DFT results

GGA-PBEsol gives As3 B2 In4 Sb3 (No. 156) a B0 of 53 GPa.
GGA-PBEsol gives O1 S8 W3 (No. 65) a volume per atom of 26.1 Å^3/atom.
GGA-PBEsol gives Ir3 Mo1 Ru3 Ta1 (No. 187) (remark: without LO-TO splitting) an ω_max(Γ) of 240 1/cm.
LDA (VWN) gives SrAg2Si2 (I4/mmm) a DOS near EF (about ±0.2 eV) of 0.299 states/eV per atom.
MACE-MPA-0 (machine-learned potential) predicts that Al1 Ca1 Ir2 Y1 (No. 5) has a volume per atom of 20.4 Å^3/atom.
GGA-PBEsol predicts that Co1 Mg2 Sn1 (No. 194) (under uniaxial strain of +2% in the [112̄0] direction) has a volume per atom of 18.0 Å^3/atom.
HSE predicts that Al7 Co1 (No. 225) has a DOS near EF (about ±0.2 eV) of 0.374 states/eV per atom.
r2SCAN+D4 gives Ga2 S1 Te1 (No. 186) a volume per atom of 26.0 Å^3/atom.